DFT results

orthorhombic indium monosulfide, (001) surface, 5.9 Å film | DFT-PBEsol | CBM depth below vacuum: 4.74 eV